With r²SCAN+rVV10, we obtain for cubic BeSe(100) with an orthorhombic NiGe(001) overlayer a shortest distance across the interface of 2.23 Å and an interface dipole potential step ΔV of 0.182 eV.
Calculations on trigonal SiO2(01-11) with a cubic Pt(111) overlayer with r²SCAN+rVV10 yield a shortest distance across the interface of 2.16 Å and an interface dipole potential step ΔV of 0.105 eV.
With r²SCAN+rVV10, we obtain for P6322 Ni3N(0001) on P21/m In6S7(001) a shortest distance across the interface of 2.09 Å and an interface dipole potential step ΔV of 0.629 eV.
Calculations on cubic ZnSe(110) with an orthorhombic TaB(010) overlayer with r²SCAN+rVV10 yield a shortest distance across the interface of 2.61 Å and an interface dipole potential step ΔV of -0.00247 eV.
Calculations on hexagonal MoS2(0001) with a rhombohedral Ti5Al2C3(0001) overlayer with r²SCAN+rVV10 yield a shortest distance across the interface of 2.49 Å and an interface dipole potential step ΔV of -0.193 eV.
With r²SCAN+rVV10, we obtain for I4/mmm WSi2(110) on R-3 ZnTiO3(0001) a shortest distance across the interface of 2.41 Å and an interface dipole potential step ΔV of 0.158 eV.
With r²SCAN+rVV10, we obtain for Fm-3m TiN(100) on C2/m BiSe2(100) a shortest distance across the interface of 2.45 Å.
Calculations on orthorhombic BaSiO3(001) with a cubic Au(100) overlayer with r²SCAN+rVV10 yield a shortest distance across the interface of 2.36 Å and an interface dipole potential step ΔV of 1.80 eV.
Calculations on orthorhombic YAlO3(110) with a tetragonal Mn3Ga(112) overlayer with r²SCAN+rVV10 yield a shortest distance across the interface of 1.99 Å and an interface dipole potential step ΔV of 1.60 eV.
With r²SCAN+rVV10, we obtain for cubic ZnS(110) with a tetragonal Nb4O5(100) overlayer a shortest distance across the interface of 1.90 Å and an interface dipole potential step ΔV of -0.495 eV.
Calculations on Fm-3m Pd(100) on P63/m Si3N4(10-10) with r²SCAN+rVV10 yield a shortest distance across the interface of 2.04 Å and an interface dipole potential step ΔV of -1.31 eV.
Calculations on P6/mmm YCu5(0001) on Fm-3m CaF2(111) with r²SCAN+rVV10 yield a shortest distance across the interface of 2.11 Å and an interface dipole potential step ΔV of 0.473 eV.
With r²SCAN+rVV10, we obtain for cubic GaP(110) with a tetragonal TaRu(101) overlayer a shortest distance across the interface of 2.41 Å and an interface dipole potential step ΔV of 0.259 eV.
With r²SCAN+rVV10, we obtain for tetragonal Mg2NF(101) with a cubic HoRh(110) overlayer a shortest distance across the interface of 2.26 Å and an interface dipole potential step ΔV of 1.22 eV.
Calculations on hexagonal Sr3GaN3(0001) with a trigonal TiTe2(0001) overlayer with r²SCAN+rVV10 yield a shortest distance across the interface of 3.34 Å and an interface dipole potential step ΔV of 1.60 eV.
With r²SCAN+rVV10, we obtain for trigonal SiO2(10-10) with a hexagonal Zn(10-10) overlayer a shortest distance across the interface of 2.03 Å.
With r²SCAN+rVV10, we obtain for rhombohedral MnTiO3(0001) with a rhombohedral PtCoO2(0001) overlayer a shortest distance across the interface of 2.11 Å and an interface dipole potential step ΔV of 2.76 eV.
With r²SCAN+rVV10, we obtain for Pm-3m Pd3Sn(111) on P-3m1 SrMg2Bi2(0001) a shortest distance across the interface of 2.63 Å and an interface dipole potential step ΔV of 1.36 eV.
With r²SCAN+rVV10, we obtain for cubic RbCaF3(100) with a cubic Na(100) overlayer, fit 3 a shortest distance across the interface of 2.35 Å and an interface dipole potential step ΔV of 2.02 eV.
Calculations on cubic SrTiO3(100) with a monoclinic Ni3Sn4(001) overlayer with r²SCAN+rVV10 yield a shortest distance across the interface of 1.96 Å and an interface dipole potential step ΔV of 0.374 eV.
Calculations on rhombohedral Sr3V2O8(0001) with a tetragonal MnPt(101) overlayer with r²SCAN+rVV10 yield a shortest distance across the interface of 2.25 Å and an interface dipole potential step ΔV of 3.89 eV.
Calculations on tetragonal YVO4(100) with a cubic NiAl(111) overlayer with r²SCAN+rVV10 yield a shortest distance across the interface of 1.81 Å and an interface dipole potential step ΔV of -0.202 eV.
Calculations on P42/mnm RuO2(100) on I4/mmm RbAgO(101) with r²SCAN+rVV10 yield a shortest distance across the interface of 2.69 Å and an interface dipole potential step ΔV of 3.05 eV.
With r²SCAN+rVV10, we obtain for P63/mcm Zr5Si3(10-10) on R3m MoS2(0001) a shortest distance across the interface of 2.53 Å and an interface dipole potential step ΔV of -1.20 eV.
Calculations on orthorhombic Ca2Ga2O5(110) with a cubic Ta(110) overlayer with r²SCAN+rVV10 yield a shortest distance across the interface of 2.06 Å and an interface dipole potential step ΔV of 2.34 eV.
With r²SCAN+rVV10, we obtain for Fm-3m Al(111) on R-3m RbLaS2(0001) a shortest distance across the interface of 3.67 Å and an interface dipole potential step ΔV of 1.69 eV.
With r²SCAN+rVV10, we obtain for SiO2(001) [P41212] with a hexagonal ZnO(10-10) overlayer a shortest distance across the interface of 1.64 Å and an interface dipole potential step ΔV of -3.95 eV.
Calculations on trigonal Cs2PtC2(10-10) with a cubic BaMoO3(110) overlayer with r²SCAN+rVV10 yield a shortest distance across the interface of 2.92 Å and an interface dipole potential step ΔV of 1.84 eV.
Calculations on rhombohedral BaTiO3(11-20) with a tetragonal WSi2(110) overlayer with r²SCAN+rVV10 yield a shortest distance across the interface of 2.03 Å and an interface dipole potential step ΔV of 0.685 eV.
Calculations on hexagonal Li3P(10-10) with a cubic Ir(110) overlayer, fit 3 with r²SCAN+rVV10 yield a shortest distance across the interface of 2.33 Å and an interface dipole potential step ΔV of 2.98 eV.
With r²SCAN+rVV10, we obtain for hexagonal WS2(0001) with a hexagonal Ti2GaC(0001) overlayer a shortest distance across the interface of 2.46 Å and an interface dipole potential step ΔV of 0.198 eV.
Calculations on cubic Mg2Ge(110) with a monoclinic Ni5Ge3(100) overlayer with r²SCAN+rVV10 yield a shortest distance across the interface of 2.31 Å and an interface dipole potential step ΔV of 0.982 eV.